## Rh3CoGa4 (P4/mmm), neutral vacancy on the rhodium sublattice (14-fold site), 32-atom simulation cell, with respect to the elemental phases
r²SCAN results
remark: doubtful
defect formation enthalpy ΔHf: 1.39 eV

## Y6RhZn (C2/m), neutral Rh vacancy, 32-atom cell, from the pure elements
GGA-PBEsol results
defect formation enthalpy ΔHf: 2.11 eV

## KAs (P212121), neutral vacancy on the potassium sublattice (9-fold site), 32-atom cell, K-rich growth conditions
PET-OMat-S (machine-learned potential) results
defect formation enthalpy ΔHf: 0.99 eV

## RbK2Cu3As2 (R-3m), neutral vacancy on the rubidium sublattice, 32-atom simulation cell, with respect to the elemental phases
r2SCAN+rVV10 results
defect formation enthalpy ΔHf: 2.06 eV

## Ba2ScRuO6 (Fm-3m), neutral vacancy on the oxygen sublattice, 30-atom simulation cell, with respect to the elemental phases
HSE results
remark: not the ground state; doubtful: it includes the strain energy of another functional's geometry
defect formation enthalpy ΔHf: 3.84 eV

## MnPt4PdAs (P4/mmm), neutral vacancy on the palladium sublattice, 28-atom simulation cell, with respect to the elemental phases
r²SCAN results
defect formation enthalpy ΔHf: 1.52 eV

## Sc4InGeC2 (P-6m2), neutral vacancy on the carbon sublattice, 32-atom simulation cell, with respect to the elemental phases
LDA results
remark: doubtful: it includes the strain energy of another functional's geometry
defect formation enthalpy ΔHf: 1.37 eV

## YCuO3 (Pnma), neutral oxygen self-interstitial, 40-atom simulation cell, with respect to the elemental phases
r2SCAN+D3(BJ) results
defect formation enthalpy ΔHf: 1.77 eV

## ScRh2Si (I4/mmm), neutral Sc-on-Rh antisite, 32-atom cell, from the pure elements
HSE results
remark: doubtful: it includes the strain energy of another functional's geometry
defect formation enthalpy ΔHf: 2.18 eV

## CaNi2Ga2 (I4/mmm), neutral vacancy on the calcium sublattice, 25-atom simulation cell, with respect to the elemental phases
PET-OMat-S (machine-learned potential) results
defect formation enthalpy ΔHf: 3.10 eV

## Rb2CaMgSb2 (P-4m2), neutral Sb vacancy, 24-atom cell, from the pure elements
r2SCAN+D3(BJ)-ATM results
defect formation enthalpy ΔHf: 3.70 eV

## Mg2Pb5S7 (C2/m), neutral vacancy on the sulfur sublattice (site 3 of 4), 42-atom simulation cell, with respect to the elemental phases
HSE results
remark: doubtful: it includes the strain energy of another functional's geometry
defect formation enthalpy ΔHf: 2.03 eV